First-principles data

[r²SCAN] Y₃Ni₂Cu₉ (Immm): bulk modulus = 114 GPa
[HSE06+D3] Ba2SeO5 (Pnma): volume = 15.0 Å³ per atom
[HSE06] LaY₂TaO₇ (Cmcm): calculated band gap = 5.32 eV
[linear response in r²SCAN] β-Ta (P4₂/mnm): electron-phonon coupling λ = 0.65 [experiment: Ta (Im-3m): electron–phonon coupling constant 0.65 (empirical value)]